Compound & Method & Carrier freezeout temperature (T_fo) [K] \\
\hline
+0.45%-strained Si with Ga concentration 1×10¹³ cm⁻³ & effective-mass theory with HSE06 parameters and dopant level, in ionisation statistics & 51.1 \\
GaAs with 1×10¹³ cm⁻³ Ge at +0.4% strain & effective-mass theory with HSE06 parameters and dopant level, in ionisation statistics & 35.9 \\
Mg-doped GaP (1.2×10¹⁶ cm⁻³) under +0.43% strain & effective-mass theory with HSE06 parameters and dopant level, in ionisation statistics & 114 \\
Zn-doped InP (9×10¹⁴ cm⁻³) under +0.53% strain & effective-mass theory with HSE06 parameters and dopant level, in ionisation statistics & 69.2 \\